Crystal & Functional & Direction-averaged hole mass m_h (harmonic mean) [m_e] & experiment \\
\hline
herzenbergite (SnS) & r²SCAN+rVV10 & 0.378 & hole mass 0.95 m_e (orthorhombic, density-of-states) \\